Simulation summary

At the HSE06 ΔSCF on r²SCAN+rVV10 geometries level, a surface Ge atom (bonded to 3 Ge, and to Ti of the adsorbate; 0.2 Å above the adsorbate-free surface's top heavy atom) beside the adsorbed product of the step Ge-H* + Ti(NMe2)4 → Ge-Ti(NMe2)3* + HNMe2 on H-terminated Ge(100)-(2×1) (one H per dimer atom) (surface coverage 0.78 nm⁻²) (remark: its lab check passed, but had no case like this; a 3p hole stands in for the 3d one; the product may have lower forms) shows an EB(Ge 3d5/2) (adsorbate-free surface E_vac = 0, calibrated to one experimental line) of 33.35 eV and a Ge 3d5/2 binding energy shift relative to the substrate peak of -0.35 eV.